First-principles data

Within DFT-HSE06, the (010) surface of SrMgF4 [Cmcm, #63] (terminated by 2 F, with Sr beneath, from the bulk band edges) is found to have an electron affinity of 1.7 eV.

The (100) surface of ReO2F3 [P2_1/c, #14] (F-terminated, with O beneath, from the bulk band edges) was studied in r2SCAN+rVV10, where its electron affinity equals 5.4 eV.

Within DFT-r2SCAN, the (01-12) surface of Na2Ta4O11 [R-3c, #167] (terminated by 0.5 Na (out of NaO), with O, 2 O, Ta, O, Ta, O, Ta, 2 O, O, NaO and TaO beneath, from the bulk band edges) is found to have an electron affinity of 3.7 eV.

Within DFT-r2SCAN, the (110) surface of AgCu2AsS4 [I-42m] (ending in AgAsS2 over S, from the bulk band edges) is found to have an electron affinity of 5.3 eV.

The (100) surface of Ca2Zr3O8 [C2/m, #12] (Ca-terminated, with 2 O beneath, from the bulk band edges) was studied in DFT-HSE06, where its electron affinity equals -0.1 eV.

Within DFT-HSE06, the (100) surface of tetragonal HfO2 (HfO2-terminated, with HfO2 beneath, from the bulk band edges) is found to have an electron affinity of 0.3 eV. When HfO2 (phase not stated) is measured, the electron affinity is 2.5 eV.

The (100) surface of double perovskite Ba2MnMoO6 (MnMoO4-terminated, with O beneath, from the bulk band edges) was studied in r2SCAN+U, where its electron affinity equals 4.0 eV.

The (001) surface of ordered Ga1.5Al0.5O3 [P-1, #2] (terminated by 2 O, with GaAl beneath, from the bulk band edges) was studied in DFT-HSE06, where its electron affinity equals 4.5 eV.

Within DFT-r2SCAN, the (111) surface of Ba4InNbO8 [Cmmm] (ending in O over 2 Ba, from the bulk band edges) is found to have an electron affinity of 0.4 eV.

Within DFT-r2SCAN, the (10-10) surface of Ba4Nb2O9 [P63/m] (ending in 2 Ba (out of Ba2Nb2) over 2 O, O, O, 2 Nb (out of Ba2Nb2) and 2 O, from the bulk band edges) is found to have an electron affinity of -0.1 eV.

The (001) surface of Hf2Pd2InBi [I-42d, #122] (Hf2InBi-terminated, with 2 Pd beneath, from the bulk band edges) was studied in DFT-r2SCAN, where its electron affinity equals 3.8 eV.

Within DFT-r2SCAN, the (110) surface of ZnBe3O4 [I-42m, #121] (O-terminated, with 2 Be beneath, from the bulk band edges) is found to have an electron affinity of 2.3 eV.

Within DFT-r2SCAN, the (110) surface of MgGa2V3O8 [C2/m, #12] (V-terminated, with Ga beneath, from the bulk band edges) is found to have an electron affinity of 3.9 eV.

Within r2SCAN+U, the (31-1) surface of Sr2Mn2SnO8 [C2/m] (ending in 2 O over Mn, from the bulk band edges) is found to have an electron affinity of 3.8 eV.

The (11-2) surface of SrHf(AsO4)2 [C2/m, #12] (O-terminated, with O and O beneath, from the bulk band edges) was studied in DFT-r2SCAN, where its electron affinity equals 3.3 eV.

Within DFT-r2SCAN, the (100) surface of beta-B2O3 [Cmc21] (ending in O over B, from the bulk band edges) is found to have an electron affinity of 0.0 eV.

Within DFT-r2SCAN, the (001) surface of Ba3Cu2O5 [Immm, #71] (BaO-terminated, with CuO beneath, from the bulk band edges) is found to have an electron affinity of 1.4 eV.

Within DFT-HSE06, the (001) surface of BaTe2 [Pnma, #62] (Te-terminated, with Ba beneath, from the bulk band edges) is found to have an electron affinity of 3.2 eV.

The (01-12) surface of AgRuO3 [R-3] (ending in O over O, from the bulk band edges) was studied in DFT-r2SCAN, where its electron affinity equals 5.7 eV.

The (010) surface of β-MgMoO4 [C2/m] (ending in 2 O (out of 6 O) over Mg, half a plane of Mo, 4 O (out of 6 O) and Mg2Mo2O4, from the bulk band edges) was studied in DFT-HSE06, where its electron affinity equals 2.9 eV.

Within r2SCAN+rVV10, the (103) surface of Ag2MgSnSe4 [I-42m, #121] (Se-terminated, with Sn beneath, from the bulk band edges) is found to have an electron affinity of 5.2 eV.

The (100) surface of Ba2Si [Pnma, #62] (Ba-terminated, with Ba beneath, from the bulk band edges) was studied in DFT-r2SCAN, where its electron affinity equals 1.7 eV.

The (110) surface of HfGe2O6 [C2/c, #15] (GeO2-terminated, with O beneath, from the bulk band edges) was studied in DFT-HSE06, where its electron affinity equals 3.2 eV.

The (010) surface of Ba(PF6)F [P-1, #2] (F-terminated, with F and Ba beneath, from the bulk band edges) was studied in DFT-HSE06, where its electron affinity equals 0.6 eV.